We ran r2SCAN+rVV10 shifted to the HSE06 gap on Rb₃AsSe₄ [No. 62] and found that its a-axis refractive index at 589 nm is 2.39, its refractive index nb at 589 nm is 2.37 and its n (E ∥ c, λ = 589 nm) is 2.22.
When Ag2PdF5 [Immm] is calculated with r2SCAN meta-GGA, the band-gap shift per unit pressure is 0.6 meV/GPa, the computed V(dE_g/dV) is -0.04 eV, the computed hydrostatic deformation potential of the lowest direct gap (dE/d ln V) is -0.03 eV, the fractional change in magnetic moment per fractional change in volume is 0.28 and the bulk modulus (K) is 61.3 GPa.